Computed values

Q: What does r²SCAN+D3(BJ) give for InBiSb2Se6 (Cm, No. 8) (remark: doubtful)?
A: The hole mass (harmonic mean over directions) is 0.567 m_e.

Q: What does r²SCAN+rVV10 give for Ge2SnF8 (C2/m, No. 12)?
A: The volume is 14.6 Å³ per atom.

Task: estimate the r²SCAN+D3(BJ) result for Cu2TeBr6 (R-3).
Answer: energy of formation -0.54 eV per atom

Q: What does r²SCAN give for a neutral tantalum vacancy defect (VTa) in Nb6Ta2Ti (C2/m, No. 12) (periodic cell with 36 atoms)?
A: The mean outward shift of the defect site's first shell of neighbours is -0.026 Å and the largest shift of a host atom is 0.219 Å.

Task: estimate the r²SCAN result for Ni6HfGe4 (P-6m2).
Answer: density of states within about 0.4 eV of the Fermi level 0.480 states/eV per atom

Q: What does r²SCAN give for Rh3IrCa2 (R-3m, No. 166)?
A: The density of states within about 0.4 eV of the Fermi level is 0.946 states/eV per atom.

Task: estimate the r²SCAN+SOC result for the Cu2AgAu (110) surface (Pmmm, No. 47) (4.4 Å thick).
Answer: density of states within about 0.2 eV of the Fermi level 0.276 states/eV per atom

Task: estimate the r²SCAN result for a hafnium atom occupying a titanium lattice site (HfTi) (site 1 of 2) in Ti3Sr2BaO9 (P-3m1, No. 164) (1 out of 6).
Answer: lattice constant a 5.620 Å, lattice constant c 6.879 Å, mean distance from the doped site to its 6 nearest neighbours 2.050 Å and change in volume per atom 2.353 %

Task: estimate the HSE06 result for the NiPdPtFe (11-20) surface (R3m, No. 160) (8.0 Å thick).
Answer: calculated band gap 0.00 eV

Q: What does r²SCAN give for the Ga2NiV (110) surface (P4/mmm, No. 123) (5.7 Å thick) (remark: doubtful)?
A: The work function is 4.49 eV.

Q: What does PBEsol give for a neutral arsenic vacancy defect (VAs) in filled skutterudite Fe4PrAs12 (periodic cell with 34 atoms)?
A: The mean outward shift of the defect site's first shell of neighbours is 0.092 Å and the largest shift of a host atom is 0.155 Å.

Q: What does CAM-B3LYP give for a bromine atom occupying an astatine lattice site (BrAt) in YLiFr2At6 (I4/mmm, No. 139) (1 out of 18)?
A: The calculated widest gap near the Fermi level is 6.020 eV and the calculated gap between filled and empty levels is 6.020 eV.

Task: estimate the r²SCAN result for Rh3Ir3Ti2 (P-6m2, No. 187).
Answer: lattice constant a 5.472 Å and lattice constant c 4.369 Å

Task: estimate the SOGGA result for an aluminum atom occupying a zinc lattice site (AlZn) in ZnCo3Sc4 (P4/mmm, No. 123) (1 out of 4).
Answer: density of states within about 0.4 eV of the Fermi level 0.608 states/eV per atom, spin polarisation near the Fermi level 6.18 % and largest spin moment on one atom 0.540 μB

Q: What does r²SCAN give for a slab model of the (101) surface of ZnRh5 (around 10 Å thick, {331} surface in the parent cubic setting, substitutional Ir on the outermost Rh sites)?
A: The density of states within about 0.2 eV of the Fermi level is 1.238 states/eV per atom.

Q: What does PBEsol give for the (11-20) surface of Pd2CuIn (P3m1) (5.8 Å film)?
A: The surface energy is 1.08 J/m².

Q: What does r²SCAN give for a selenium atom occupying a nickel lattice site (SeNi) in spinel nickel germanate (12.5% Se doping)?
A: The mean distance from the doped site to its 6 nearest neighbours is 2.282 Å and the change in volume per atom is 4.994 %.

Task: estimate the LDA result for the (100) surface of Zr2TiO6 (P42/mnm) (9.5 Å film).
Answer: ionization potential 7.78 eV

Q: What does r²SCAN+D3(BJ)-ATM+SOC give for the Sc5Sb4S (100) surface (I4/mmm, No. 139) (8.1 Å thick) (remark: doubtful: it includes the strain energy of another functional's geometry)?
A: The surface energy is 1.18 J/m².

Task: estimate the MACE-MPA-0 (machine-learned potential) result for P substituting for As in YZrAs (P4/nmm) (1 in 8).
Answer: substitution energy -0.11 eV

Q: What does TM give for an iridium atom occupying a cobalt lattice site (IrCo) (next to 4 Co and 8 Pt) in Pt4Co3Fe (I4/mmm, No. 139) (1 out of 12) (remark: doubtful)?
A: The net spin moment of the cell is 39.24 μB.

Task: estimate the PBEsol result for BaTiV2O8 (P-3m1).
Answer: lowest optical phonon at the zone centre (negative if imaginary) 27.04 cm⁻¹

Q: What does HSEsol give for a neutral boron vacancy defect (Va_B) in V5B2C (I4/mcm, No. 140) (periodic cell with 32 atoms)?
A: The density of states within about 0.4 eV of the Fermi level is 0.317 states/eV per atom.

Task: estimate the r²SCAN+D3(BJ) result for a nanosheet of SnTi2ZrSe8 (P2/m, No. 10) (thickness of 2 layers).
Answer: mean distance to the nearest neighbour 2.580 Å, height between the outermost atoms 9.283 Å and mean spacing of the layers 6.137 Å